## LaYAl₂O₆ (space group R32)
DFT-PBE results
calculated minimum direct band gap: 4.595 eV

## GaY₂N₃ (space group P3m1)
PBEsol0 results
calculated minimum direct band gap: 2.553 eV

## Pb₂AsTaO₆ (space group Amm2), +2% uniaxial strain along [001]
HSE06@PBE results
calculated minimum direct band gap: 2.528 eV

## SnSi5Ge6 (space group P-4m2)
GFN1-xTB (tight binding) results
calculated minimum direct band gap: 0.300 eV

## Be₄CdS₅ (space group I-4m2)
DFT-HSE06 results
calculated minimum direct band gap: 3.806 eV

## ordered Mg₀.₆Zn₀.₄O (space group I4/mmm), at 20 GPa
DFT (LDA) results
calculated minimum direct band gap: 4.255 eV

## AgCuCl₂ (space group P3m1), +3.6% biaxial strain in the (0001) plane
DFT-HSE06 results
calculated minimum direct band gap: 2.117 eV

## zinc-blende BSb
GW (G0W0 from PBE) results
calculated minimum direct band gap: 3.021 eV